Simulation summary

Q: What does r2SCAN give for BH5Mg (I-4)?
A: The ρ is 0.86 g/cc, the decomposition energy (negative if stable) is 40 meV atom⁻¹ and the cohesive energy (E_coh) is 3.01 eV per atom.

Task: estimate the r2SCAN result for F4HgNa2 (Cmmm).
Answer: ρ 4.97 g/cc, decomposition energy (negative if stable) 67 meV atom⁻¹ and cohesive energy (E_coh) 3.19 eV per atom